First-principles data

## HfTaTe4 [P2/m]
PBE+rVV10L results
remark: doubtful: it includes the strain energy of another functional's geometry
heat of formation: -0.5 eV per atom

## rutile GeO₂ [P4₂/mnm]
DFT-r2SCAN results
heat of formation: -1.9 eV per atom
lab value: formation enthalpy = -580 kJ/mol (tetragonal, 298 K)

## Ag₄LiZn₃ [Im3̄m]
PBE+D3(BJ) results
remark: doubtful: it includes the strain energy of another functional's geometry
heat of formation: -0.1 eV per atom

## Hf₃Zr₃C₂N₄ [Amm2]
DFT-PBE results
heat of formation: -1.5 eV per atom

## Sb₃GaSe₂Te₄ [Cm]
PET-OMat-S (machine-learned potential) results
remark: doubtful: it includes the strain energy of another functional's geometry
heat of formation: -0.2 eV per atom

## Sc₂InN₃ [I4/mmm]
DFT-PBE results
heat of formation: -1.1 eV per atom

## WHf₃Se₈ [Pmm2]
DFT (LDA) results
remark: doubtful: it includes the strain energy of another functional's geometry
heat of formation: -0.9 eV per atom

## NaCl-type TlI
DFT-PBE results
heat of formation: -0.8 eV per atom
lab value: TlI (Cmcm): formation enthalpy = -29.6 kcal/mol, or -0.642 eV/atom (single crystal, 298 K)

## Li5In4 [P-3m1]
DFT (LDA) results
remark: doubtful: it includes the strain energy of another functional's geometry
heat of formation: -0.4 eV per atom

## GeSn₃Si₂N₈ [Pm]
PET-OMat-S (machine-learned potential) results
heat of formation: -0.2 eV per atom

## Ge₂SiN₄ [R3m]
DFT-r2SCAN results
remark: doubtful: it includes the strain energy of another functional's geometry
heat of formation: -0.4 eV per atom

## NbMo2S3Se3 [Cm]
DFT (LDA) results
remark: doubtful: it includes the strain energy of another functional's geometry
heat of formation: -1.0 eV per atom

## Cs2SnF6 [P-3m1]
PBE+D3(BJ) results
remark: doubtful: it includes the strain energy of another functional's geometry
heat of formation: -2.9 eV per atom

## Ti2NbN3 [Immm]
DFT-PBE results
heat of formation: -1.5 eV per atom

## Ta₂O₅ [Cm]
DFT-r2SCAN results
heat of formation: -3.1 eV per atom
lab value: Ta2O5 (phase not stated): formation enthalpy = -2091.6 kJ/mol (298 K)

## Pb₄Hf₂ZrSnO₁₂ [Amm2]
SevenNet-0 (machine-learned potential) results
heat of formation: -2.3 eV per atom

## CuGaI₄ [C2/m]
DFT (LDA) results
remark: doubtful: it includes the strain energy of another functional's geometry
heat of formation: -0.6 eV per atom

## MgCdZnCuO₄ [Pm]
DFT-r2SCAN results
remark: doubtful: it includes the strain energy of another functional's geometry
heat of formation: -1.5 eV per atom

## cubic Rb₂GeF₆
DFT-PBEsol results
remark: doubtful: it includes the strain energy of another functional's geometry
heat of formation: -2.8 eV per atom

## PdSe₂ [Pa3̄]
DFT-PBE results
heat of formation: -0.3 eV per atom

## Zn₄S₃Se [Cm]
DFT-PBEsol results
heat of formation: -0.8 eV per atom

## Pb₃Se₂Te [P2₁/m]
SevenNet-0 (machine-learned potential) results
heat of formation: -0.5 eV per atom

## CdMnTe₂ [P3m1]
DFT-r2SCAN results
remark: not the ground state; doubtful: it includes the strain energy of another functional's geometry
heat of formation: -0.6 eV per atom

## zircon-type LuVO₄ [I4₁/amd]
r2SCAN+rVV10 results
heat of formation: -3.3 eV per atom

## Cd₄ZnS₅ [Cm]
MS2 results
remark: doubtful: it includes the strain energy of another functional's geometry
heat of formation: -0.6 eV per atom

## Ta₂Si₃C₅ [R3m]
DFT-PBEsol results
heat of formation: 0.0 eV per atom

## Fe₃RuZn₂Ge₂ [I4mm]
PET-OMat-S (machine-learned potential) results
heat of formation: 0.0 eV per atom

## NiSi2 [Fm-3m]
DFT (LDA) results
remark: doubtful: it includes the strain energy of another functional's geometry
heat of formation: -0.4 eV per atom
lab value: formation enthalpy = -20.7 kcal/mol (CaF2 type)

## Sn2Si9Ge [Fmm2]
DFT-PBE results
heat of formation: 0.2 eV per atom

## TiSi [Cmmm]
DFT (LDA) results
remark: doubtful: it includes the strain energy of another functional's geometry
heat of formation: -0.6 eV per atom
lab value: TiSi (Pnma): formation enthalpy = -159 kJ/mol, or -0.824 eV/atom

## Ge₃Si₂C [Imm2]
DFT-PBE results
remark: doubtful: it includes the strain energy of another functional's geometry
heat of formation: 0.4 eV per atom

## AlInGa4As6 [Cm]
DFT-PBEsol results
heat of formation: -0.3 eV per atom